Simulation summary

Calculations on MnRuAs in P-62m with DFT (r2SCAN) yield an rms electron velocity at the Fermi level of 4.93 10⁵ m/s and a majority-minus-minority spin difference in the squared Drude plasma frequency Δ(ω_p²) of -3.7 eV².
Calculations on AlScCO in #166 with DFT (r2SCAN) yield an ε(0) of 21.9.